Computed values

With r2SCAN, we obtain for N₈O₆P₆Pb₃ (space group P3̄, no. 147) an ab-plane hole mass of 0.91 mₑ. Calculations on Ag₆SeTe₂ (space group C2/m, no. 12) with r2SCAN yield a ratio of absorption cross-section to particle volume for a small sphere suspended in water at wavelengths of 400 to 700 nm of 11 μm²/μm³ and a ratio of absorption cross-section to particle volume for a small sphere suspended in water at wavelengths of 700 to 1350 nm of 3.9 μm²/μm³. Calculations on CoTi₂ (space group Cmcm, no. 63) with r2SCAN yield an optical reflectivity R at 450 nm of 53 %, an optical reflectivity R at 550 nm of 54 %, an optical reflectivity R at 633 nm of 57 % and an optical reflectivity R at 650 nm of 57 %. Calculations on InIr₂Mg₃ (space group Cmmm, no. 65) with r2SCAN yield a real relative permittivity (n² − k²) at 633 nm of -8.7 and an ε″(633 nm) of 15. Calculations on Ba₃O₆Zr₂ (space group I4/mmm, no. 139) with HSE06 yield a calculated Eg of 0.00 eV. With r2SCAN, we obtain for GaInO₅Zn₂ (space group Cm, no. 8) a single-crystal elastic constant C11 of 252 GPa, a single-crystal elastic constant C12 of 146 GPa, a single-crystal elastic constant C13 of 119 GPa, a single-crystal elastic constant C22 of 263 GPa, a single-crystal elastic constant C23 of 120 GPa and a single-crystal elastic constant C33 of 190 GPa. With r2SCAN+rVV10, we obtain for KOsP (space group P4/nmm, no. 129) a ρλ along the worst axis of 131 ×10⁻¹⁶ Ω m² and a spin polarization P of the electric current of 17 %. Calculations on PtRh₃Sc₄ (space group R3̄m, no. 166) with r2SCAN yield a 3d orbital population per Sc atom (occupied states) of 1.8, a scandium 3d band centre (filled states only, Fermi level at zero) of -2.89 eV, a 4d orbital population per Rh atom (occupied states) of 8.4, a rhodium 4d band centre (filled states only, Fermi level at zero) of -2.93 eV, a 5d orbital population per Pt atom (occupied states) of 9.0 and a platinum 5d band centre (filled states only, Fermi level at zero) of -4.24 eV.